Calculated properties

rhombohedral RaPH (space group R3m) was studied in r²SCAN+rVV10, where its E_hull equals 0.0 meV per atom, its atomization energy per atom equals 3.34 eV atom⁻¹, its D_calc equals 5.35 g/cm3 and its ΔEf with SOC equals -0.825 eV atom⁻¹.